Computed values

| Crystal | System | Method | Remark | Result |
|---|---|---|---|---|
| the reaction Al(CH3CH(CH2)CH3)Cl* → AlCl* + CH3CH(CH2)CH3* on Al-terminated Al3Ta(110) | - | harmonic transition-state theory on RPBE//rev-vdW-DF2 | no saddle, and the path may rise further | 200 °C forward rate constant, log10(k/s⁻¹) 5.4; 300 °C forward rate constant, log10(k/s⁻¹) 6.6; 400 °C forward rate constant, log10(k/s⁻¹) 7.5; 300 °C reverse rate constant per site at unit coverages, log10(k/s⁻¹) 11.5 |
| SiHBr3* dissociation to SiBr3* + H* over the hexagonal MoSi2(10-11) surface with Si termination | - | harmonic transition-state theory on optB88-vdW//rev-vdW-DF2 | the same calculation in rev-vdW-DF2 missed its lab check on barriers; DFT didn't follow the whole path | 200 °C forward rate constant, log10(k/s⁻¹) 9.5; 300 °C forward rate constant, log10(k/s⁻¹) 10.0; 400 °C forward rate constant, log10(k/s⁻¹) 10.4; log10 of the reactive sticking coefficient at 300 °C -1.6 |
| reaction Al(CH3CH(CH2)CH3)2(EtCp)* → Al(CH3CH(CH2)CH3)(EtCp)* + CH3CH(CH2)CH3* on Al/Ir-terminated IrAl(110) | - | harmonic transition-state theory on RPBE//rev-vdW-DF2 | only an estimate, as no saddle converged | 200 °C forward rate constant, log10(k/s⁻¹) 8.7; 300 °C forward rate constant, log10(k/s⁻¹) 9.5; 400 °C forward rate constant, log10(k/s⁻¹) 10.1; 300 °C reverse rate constant per site at unit coverages, log10(k/s⁻¹) 2.4; log10 of the reactive sticking coefficient at 300 °C -7.6 |
| Mo(321): cyclo[CCCH(O)CHCHCH]* → cyclo[CCCCH(O)CHCH]* + H* | - | harmonic transition-state theory on r²SCAN+rVV10//rev-vdW-DF2 | the same calculation in rev-vdW-DF2 missed its lab check on barriers | 200 °C forward rate constant, log10(k/s⁻¹) 4.4; 300 °C forward rate constant, log10(k/s⁻¹) 5.9; 400 °C forward rate constant, log10(k/s⁻¹) 7.0; 300 °C reverse rate constant per site at unit coverages, log10(k/s⁻¹) 3.9 |
| NH2N* → NH2* + N* on Ru(0001) | - | harmonic transition-state theory on rev-vdW-DF2 | this method missed its lab check on barriers | 200 °C forward rate constant, log10(k/s⁻¹) 8.6; 300 °C forward rate constant, log10(k/s⁻¹) 9.4; 400 °C forward rate constant, log10(k/s⁻¹) 10.0; 300 °C reverse rate constant per site at unit coverages, log10(k/s⁻¹) -4.9 |
| PF2O* → PF2* + O* on Co(0001) | - | harmonic transition-state theory on rev-vdW-DF2 | this method missed its lab check on barriers | 200 °C forward rate constant, log10(k/s⁻¹) 1.6; 300 °C forward rate constant, log10(k/s⁻¹) 3.6; 400 °C forward rate constant, log10(k/s⁻¹) 4.9; 300 °C reverse rate constant per site at unit coverages, log10(k/s⁻¹) 4.4 |
| the reaction Ta(NH3)* → Ta(NH2)* + H* on N-terminated ε-TaN(10-11) | - | harmonic transition-state theory on optB88-vdW//rev-vdW-DF2 | the same calculation in rev-vdW-DF2 missed its lab check on barriers; the barrier may be too low, as DFT didn't follow the whole path | 200 °C forward rate constant, log10(k/s⁻¹) 10.2; 300 °C forward rate constant, log10(k/s⁻¹) 10.6; 400 °C forward rate constant, log10(k/s⁻¹) 10.8; 300 °C reverse rate constant per site at unit coverages, log10(k/s⁻¹) -1.8 |
| cyclo[CH(SiH2)CHCHCHCH]* dissociation to (Cp)* and SiH2* over Si-terminated C49 TiSi2(021) (indexed with a < c < b) | - | harmonic transition-state theory on rev-vdW-DF2 | this method missed its lab check on barriers | 200 °C forward rate constant, log10(k/s⁻¹) 7.8; 300 °C forward rate constant, log10(k/s⁻¹) 9.1; 400 °C forward rate constant, log10(k/s⁻¹) 10.0; 300 °C reverse rate constant per site at unit coverages, log10(k/s⁻¹) 8.0 |
| reaction Co(iPr-amd)2* → Co(CH3CH(CH2)NC(CH3)NCH(CH3)CH3)(iPr-amd)* + H* on Co/Si-terminated CoSi(100) | iPr-amd: N,N'-diisopropylacetamidinate | harmonic transition-state theory on r²SCAN+rVV10//rev-vdW-DF2 | the same calculation in rev-vdW-DF2 missed its lab check on barriers; the energy of spin polarization is rev-vdW-DF2's; close to its periodic image, so may depend on the cell's size; may be bound too weakly, as this method favours another spin; the barrier may be too low, as DFT didn't follow the whole path; the slab's lower magnetic state isn't used | 200 °C forward rate constant, log10(k/s⁻¹) 8.0; 300 °C forward rate constant, log10(k/s⁻¹) 8.8; 400 °C forward rate constant, log10(k/s⁻¹) 9.3 |
| surface step CH3C(N)NC(CH2)CHO* + O* → CH3C(N)NC(CH2)CO* + OH* on the (111) face of copper | - | harmonic transition-state theory on optB88-vdW//rev-vdW-DF2 | the same calculation in rev-vdW-DF2 missed its lab check on barriers | log10 of the forward rate constant in s⁻¹ at 200 °C, per site at unit coverages 4.5; log10 of the forward rate constant in s⁻¹ at 300 °C, per site at unit coverages 6.0; log10 of the forward rate constant in s⁻¹ at 400 °C, per site at unit coverages 7.1; 300 °C reverse rate constant per site at unit coverages, log10(k/s⁻¹) 4.9 |
| the reaction C2H5* → CH3* + CH2* on Si-terminated CoSi2(111) | - | harmonic transition-state theory on optB88-vdW//rev-vdW-DF2 | the same calculation in rev-vdW-DF2 missed its lab check on barriers | 200 °C forward rate constant, log10(k/s⁻¹) -6.0; 300 °C forward rate constant, log10(k/s⁻¹) -2.8; 400 °C forward rate constant, log10(k/s⁻¹) -0.5; 300 °C reverse rate constant per site at unit coverages, log10(k/s⁻¹) -1.5 |
| the reaction RhH(PF3)4* → RhH(PF3)3* + PF3* on Rh(111) precovered with 5.1 P per nm² | 1.57 nm² cell | harmonic transition-state theory on optB88-vdW//rev-vdW-DF2 | the same calculation in rev-vdW-DF2 missed its lab check on clean surfaces' barriers | 200 °C forward rate constant, log10(k/s⁻¹) 4.4; 300 °C forward rate constant, log10(k/s⁻¹) 6.0; 400 °C forward rate constant, log10(k/s⁻¹) 7.1; log10 of the reactive sticking coefficient at 300 °C -5.5 |